{"compound": "triclinic RbAg₂IrCl₈", "space_group": "P-1", "system": "Ir-193 Mossbauer data", "method": "r2SCAN+rVV10", "Ir isomer shift δ (vs. Ir metal) [mm/s]": -1.21}
{"compound": "triclinic C₁₇H₁₆N₂O₄", "space_group": "P-1", "method": "r2SCAN+rVV10 shifted to the HSE06 gap", "direct-transition absorption onset at α = 1 × 10⁴ cm⁻¹ [eV]": 4.25, "computed offset of the absorption onset above the band gap [eV]": 0.09, "direct-transition absorption onset at α = 10 × 10⁴ cm⁻¹ [eV]": 4.29, "linear absorption coefficient (direct transitions, 589 nm) [per μm]": 0.00, "η_max of an ideal 0.5 μm thick solar cell (direct transitions only) [%]": 0.0}
{"compound": "monoclinic Ca₂Zr₃O₈", "space_group": "C2/m", "method": "GW (G0W0 from r2SCAN)", "computed smallest direct gap [eV]": 6.25, "quasiparticle weight at the valence band maximum": 0.77, "quasiparticle weight at the conduction band minimum": 0.82, "computed band-gap energy (incl. SOC) [eV]": 6.15, "computed minimum direct band gap with spin-orbit coupling [eV]": 6.25}
{"compound": "tetragonal Au₇ZnAl₂", "space_group": "I4/mmm", "method": "r²SCAN", "reflectivity at 450 nm [%]": 72, "reflectivity at 550 nm [%]": 82, "reflectivity at 633 nm [%]": 86, "reflectivity at 650 nm [%]": 87}
{"compound": "tetragonal KAgSe", "space_group": "P4/nmm", "method": "r2SCAN+rVV10", "modulus of elasticity in shear [GPa]": 15.2, "modulus of elasticity [GPa]": 39.7, "negative ratio of transverse to axial strain": 0.31, "ρ [g cm⁻³]": 4.93, "bulk modulus under hydrostatic loading [GPa]": 34.0, "Ranganathan–Ostoja-Starzewski anisotropy index": 0.34, "measured": "density = 4.84 g/cm³ (PbFCl type, X-ray density, X-ray diffraction)"}
{"compound": "tetragonal LuCo₄B₄", "space_group": "P4₂/nmc", "method": "r²SCAN", "EFG Vzz (Lu) [×10²¹ V/m²]": -10.2, "η of the EFG at Lu": 0.00, "abs(CQ) for Lu [MHz]": 865, "highest NQR transition frequency for Lu [MHz]": 185, "EFG Vzz (Co) [×10²¹ V/m²]": -1.90, "η of the EFG at Co": 0.29}
{"compound": "C22H18Cl2N2Pd", "space_group": "P-1", "method": "r2SCAN+rVV10", "C 2p orbital occupancy per atom": 2.9, "occupied C 2p band centre relative to the VBM [eV]": -4.82, "Cl 3p orbital occupancy per atom": 5.5, "occupied Cl 3p band centre relative to the VBM [eV]": -1.66}
{"compound": "trigonal TlScSnF₆", "space_group": "P3", "method": "r²SCAN", "ΔE(VB1–VB2) [eV]": 0.36}